Calculated properties

Compound  System  Theory  Remark  Log10 of the forward rate constant in s⁻¹ (200 °C)  Log10 of the forward rate constant in s⁻¹ (300 °C)  Log10 of the forward rate constant in s⁻¹ (400 °C)
metal–ligand bond cleavage on Rh(100) (Rh(cyclo[C(CH2)CHCHCHCH])(chd)* → Rh(chd)* + cyclo[C(CH2)CHCHCHCH]*)  chd: 1,3-cyclohexadiene  harmonic transition-state theory on rev-vdW-DF2  this method missed its lab check on barriers; an adsorbate's ring lies on the surface, and has nearly left its metal  10.6  10.9  11.1